PBEsol on HSE06 geometries predicts that lead at the hafnium position (Pb_Hf) in m-HfO2 (charge +1, spin 1/2, about C1 symmetry, nucleus: O with 3 Hf at 2.04 to 2.16 Å, 2.66 Å from the atom with the most spin) has an isotropic ¹⁷O hyperfine coupling a of -6.97 MHz, an axial ¹⁷O hyperfine coupling b (A∥ = a + 2b) of -13.6 MHz and a net spin on the atom (in its Voronoi cell) of 0.087 electrons.

r²SCAN on HSE06 geometries predicts that rhenium at the titanium position (Re_Ti) in tetragonal TiSrO3 in I4/mcm, #140 (charge +1, spin 1, about C1 symmetry, nucleus: O with 1 Re at 1.94 Å, 1 Ti at 2.02 Å and 2 Sr at 2.69 to 2.79 Å, 1.94 Å from the atom with the most spin) (remark: some of the distortion may be the host's own; in a test radical the isotropic part was over 25% off the all-electron value) has an isotropic ¹⁷O hyperfine coupling a of -3.09 MHz and an axial ¹⁷O hyperfine coupling b (A∥ = a + 2b) of -4.88 MHz.

HSE06 hybrid DFT gives tantalum in an interstitial position (Ta_i) in sapphire (Al2O3) (charge +2, spin 1/2, about Ci symmetry, nucleus: O with 4 Al at 1.90 to 2.22 Å and 1 Ta at 2.08 Å, 2.08 Å from the atom with the most spin, mean of 2 alike) (remark: this charge is never the stable one) an isotropic ¹⁷O hyperfine coupling a of -0.14 MHz, an axial ¹⁷O hyperfine coupling b (A∥ = a + 2b) of -5.01 MHz, a quadrupole coupling eQVzz/h of ¹⁷O of -1.71 MHz, a field-gradient asymmetry η of 0.59, a net spin on the atom (in its Voronoi cell) of 0.038 electrons and a net p spin on the atom (in its PAW sphere) of 0.013 electrons.

r²SCAN on HSE06 geometries gives an yttrium–fluorine defect pair (Y_Ge–F_O) in α-quartz GeO2 (charge +1, spin 1/2, about C1 symmetry, nucleus: O with 1 Ge at 1.80 Å and 1 Y at 2.63 Å, with the most spin) (remark: in a test radical the isotropic part was over 25% off the all-electron value) an isotropic ¹⁷O hyperfine coupling a of -97.7 MHz and an axial ¹⁷O hyperfine coupling b (A∥ = a + 2b) of -131 MHz.

r²SCAN on HSE06 geometries gives a calcium–aluminum defect pair (Ca_Ga–Al_Ga) in monoclinic Ga2O3 (charge 0, spin 1/2, on the Ga site with 6 O at a mean 2.00 Å and the Ga site with 6 O at a mean 2.00 Å, about C1 symmetry, nucleus: O with 1 Ga at 1.92 Å, 1 Al at 1.96 Å and 1 Ca at 2.32 Å, with the most spin) (remark: in a test radical the isotropic part was over 25% off the all-electron value) an isotropic ¹⁷O hyperfine coupling a of -86.6 MHz and an axial ¹⁷O hyperfine coupling b (A∥ = a + 2b) of -105 MHz.

HSE06 hybrid DFT gives a lithium–magnesium defect pair (Li_i–Mg_Si) in α-quartz SiO2 in P3221, #154 (charge +1, spin 1, about C2 symmetry, nucleus: O with 2 Si at 1.59 to 1.64 Å, 2.52 Å from the atom with the most spin, mean of 2 alike) (remark: the ground state is unsure) an isotropic ¹⁷O hyperfine coupling a of -0.91 MHz, an axial ¹⁷O hyperfine coupling b (A∥ = a + 2b) of -4.97 MHz, a quadrupole coupling eQVzz/h of ¹⁷O of -5.07 MHz, a field-gradient asymmetry η of 0.34, a net spin on the atom (in its Voronoi cell) of 0.051 electrons and a net s spin on the atom (in its PAW sphere) of 0.001 electrons.

DD-PBE0 on HSE06 geometries predicts that a vacancy–lanthanum defect pair (V_O–La_Zr) in ZrHfO4 in Pc, #7 (polar orthorhombic phase, Hf and Zr in alternate (001) planes, charge 0, spin 1/2, on the O site with 1 Hf and 2 Zr at a mean 2.11 Å, about C1 symmetry, nucleus: O with 2 Zr at 2.05 to 2.28 Å and 2 Hf at 2.13 to 2.25 Å, 5.48 Å from the atom with the most spin) has an isotropic ¹⁷O hyperfine coupling a of -9.33 MHz, an axial ¹⁷O hyperfine coupling b (A∥ = a + 2b) of -1.69 MHz, a quadrupole coupling eQVzz/h of ¹⁷O of -1.08 MHz and a net spin on the atom (in its Voronoi cell) of 0.011 electrons.

DD-PBE0 on HSE06 geometries gives vanadium at the titanium position in anatase TiO2 in I41/amd, #141 (charge -1, spin 1, about C2v symmetry, nucleus: O with 3 Ti at 1.90 to 2.01 Å, 4.28 Å from the atom with the most spin, mean of 2 alike) an isotropic ¹⁷O hyperfine coupling a of -0.67 MHz, an axial ¹⁷O hyperfine coupling b (A∥ = a + 2b) of 0.11 MHz, a quadrupole coupling eQVzz/h of ¹⁷O of -1.04 MHz and a net spin on the atom (in its Voronoi cell) of 0.001 electrons.

r²SCAN on HSE06 geometries gives Hf on Zr's site next to interstitial O in monoclinic ZrO2 in P21/c (charge -1, spin 1/2, about C1 symmetry, nucleus: O with 1 Hf at 2.05 Å and 2 Zr at 2.07 to 2.12 Å, 4.48 Å from the atom with the most spin) (remark: this charge is never the stable one; in a test radical the isotropic part was over 25% off the all-electron value) an isotropic ¹⁷O hyperfine coupling a of -6.84 MHz and an axial ¹⁷O hyperfine coupling b (A∥ = a + 2b) of -3.80 MHz.

DD-PBE0 on HSE06 geometries predicts that P on Si's site next to Y on Hf's site in HfSiO4 in I41/amd (charge -1, spin 1/2, about C1 symmetry, nucleus: O with 1 P at 1.68 Å and 2 Hf at 2.11 to 2.18 Å, 1.68 Å from the atom with the most spin) (remark: this charge is never the stable one) has an isotropic ¹⁷O hyperfine coupling a of -140 MHz, an axial ¹⁷O hyperfine coupling b (A∥ = a + 2b) of -26.4 MHz, a quadrupole coupling eQVzz/h of ¹⁷O of -4.23 MHz and a net spin on the atom (in its Voronoi cell) of 0.166 electrons.

r²SCAN on HSE06 geometries predicts that a nitrogen–gallium defect pair (N_O–Ga_Mg) in MgO (charge +1, spin 1/2, about C2v symmetry, nucleus: O with 6 Mg at 2.10 to 2.14 Å, 2.92 Å from the atom with the most spin, mean of 2 alike) (remark: in a test radical the isotropic part was over 25% off the all-electron value) has an isotropic ¹⁷O hyperfine coupling a of -13.8 MHz and an axial ¹⁷O hyperfine coupling b (A∥ = a + 2b) of -9.60 MHz.

PBEsol on HSE06 geometries predicts that a vacancy on the oxygen sublattice (V_O) in monoclinic ZnGaInO4 in P2/m, #10 (Ga and Zn ordered in rows, charge +1, spin 1/2, on the O site with 3 In and 1 Zn at a mean 2.12 Å, about Cs symmetry, nucleus: O with 1 Ga at 1.99 Å and 3 In at 2.18 to 2.23 Å, 2.18 Å from the atom with the most spin, mean of 2 alike) (remark: this charge is never the stable one) has an isotropic ¹⁷O hyperfine coupling a of -59.3 MHz, an axial ¹⁷O hyperfine coupling b (A∥ = a + 2b) of -6.81 MHz, a quadrupole coupling eQVzz/h of ¹⁷O of -1.75 MHz and a net spin on the atom (in its Voronoi cell) of 0.052 electrons.

HSE06 hybrid DFT gives a vacancy–zirconium defect pair (V_O–Zr_La) in hexagonal La2O3 (charge 0, spin 1/2, on the O site with 4 La at a mean 2.39 Å, about Cs symmetry, nucleus: O with 1 Zr at 2.06 Å and 3 La at 2.37 to 2.46 Å, 2.06 Å from the atom with the most spin, mean of 2 alike) (remark: this charge is never the stable one) an isotropic ¹⁷O hyperfine coupling a of -1.84 MHz, an axial ¹⁷O hyperfine coupling b (A∥ = a + 2b) of -4.06 MHz, a net spin on the atom (in its Voronoi cell) of 0.054 electrons and a net p spin on the atom (in its PAW sphere) of 0.015 electrons.

HSE06 hybrid DFT predicts that chromium at the silicon position (Cr_Si) in sinoite (Si2N2O) (charge +1, spin 1/2, about C1 symmetry, nucleus: O with 1 Si at 1.65 Å and 1 Cr at 1.70 Å, 1.7 Å from the atom with the most spin) has an isotropic ¹⁷O hyperfine coupling a of 3.11 MHz, an axial ¹⁷O hyperfine coupling b (A∥ = a + 2b) of -6.13 MHz, a quadrupole coupling eQVzz/h of ¹⁷O of -4.07 MHz, a field-gradient asymmetry η of 0.37, a net spin on the atom (in its Voronoi cell) of 0.012 electrons and a net s spin on the atom (in its PAW sphere) of -0.001 electrons.

PBEsol on HSE06 geometries predicts that a vacancy–vacancy defect pair (V_O–V_O) in tetragonal ZrSiO4 in I41/amd, #141 (charge -1, spin 1/2, about C2 symmetry, nucleus: O with 1 Si at 1.62 Å and 2 Zr at 2.13 to 2.26 Å, 3.96 Å from the atom with the most spin, mean of 2 alike) (remark: this charge is never the stable one) has an isotropic ¹⁷O hyperfine coupling a of -9.29 MHz, an axial ¹⁷O hyperfine coupling b (A∥ = a + 2b) of -1.36 MHz and a net spin on the atom (in its Voronoi cell) of 0.022 electrons.

HSE06 hybrid DFT predicts that Ga on Sn's site next to N on O's site in rutile SnO2 in P42/mnm (charge -1, spin 1/2, about C2v symmetry, nucleus: O with 3 Sn at 2.06 to 2.08 Å, 2.97 Å from the atom with the most spin, mean of 4 alike) has an isotropic ¹⁷O hyperfine coupling a of -2.42 MHz, an axial ¹⁷O hyperfine coupling b (A∥ = a + 2b) of -2.06 MHz, a quadrupole coupling eQVzz/h of ¹⁷O of 6.52 MHz, a field-gradient asymmetry η of 0.06, a net spin on the atom (in its Voronoi cell) of 0.010 electrons and a net p spin on the atom (in its PAW sphere) of 0.008 electrons.